With rev-vdW-DF2 on r2SCAN+rVV10 geometries, we obtain for the reaction Si-CH3 + H2S → Si-SH + CH4 of one molecule with one Si-CH3 bond in hydrogenated amorphous silicon carbonitride (a-SiCN:H, 39 at.% H, Si36N22C28H54 cell) (at one 1.87 Å bond picked as typical, with the attacked Si bonded to 1 H and 3 C, and the leaving C to 3 H and 1 Si at angles of 105°, 113° and 114° to the bond) (remark: not checked against measurements; the glass is a bond-switching model) a ΔE(free molecule + empty glass → pre-reaction complex) of -0.25 eV.

Calculations on the reaction Si-CH3 + H2 → Si-H + CH4 of one molecule with one Si-CH3 bond in organosilicate glass (SiCOH) with CH3/Si = 2/3 (Si27C18O45H54 model) (at one 1.84 Å bond picked as typical, with the attacked Si bonded to 3 O and 1 C, and the leaving C to 3 H and 1 Si at angles of 110°, 110° and 111° to the bond) with rev-vdW-DF2 on r2SCAN+rVV10 geometries (remark: not checked against measurements; the glass is a bond-switching model) yield a ΔE(free molecule + empty glass → pre-reaction complex) of -0.14 eV.